Al₂BP₂As (space group P3m1) by DFT (LDA) => K0 98 GPa
CdPbSb2 (space group I-42d) by MACE-MPA-0 (machine-learned potential) => K0 41 GPa
TaRh₂Cu (space group P4/mmm) by PET-OMat-S (machine-learned potential) => K0 226 GPa
ordered InP₀.₂₅As₀.₅Sb₀.₂₅ (space group R3m) by DFT (PBEsol) => K0 53 GPa
CaMgSe₂ (space group R3̄m) by PET-MAD-S 1.6 (machine-learned potential) => K0 58 GPa
LaAgTe₂ (space group P4̄2₁m) by MACE-MPA-0+D3(BJ) (machine-learned potential) => K0 33 GPa
Ba₂Ca₂AgAu₃Bi₄ (space group Cm) by PET-OMat-S (machine-learned potential) => K0 39 GPa
Rb₄TeHI (space group I4mm) by PET-MAD-S 1.6+D3(BJ) (machine-learned potential) => K0 13 GPa
W₅Ti₃ (space group P4̄m2) by PET-MAD-S 1.6 (machine-learned potential) => K0 204 GPa
V₃PdN (space group Pm3̄m) by DFT (LDA) => K0 266 GPa
TiNi₄Pt (space group F4̄3m) by SevenNet-l3i5 (machine-learned potential) => K0 228 GPa
HfNbC₂ (space group Pmmn) by PET-OMAD-S (machine-learned potential) => K0 253 GPa
PtNiSi₄ (space group R3̄m) by hybrid DFT (HSE06) => K0 164 GPa
Mg6ZnS2Se5 (space group R3m) by DFT (PBEsol) => K0 52 GPa
SmSb₂O₄Br (space group P4/mmm) by MACE-MPA-0 (machine-learned potential) => K0 89 GPa
lutetium tantalate (space group Cmcm) by SevenNet-0 (machine-learned potential) => K0 69 GPa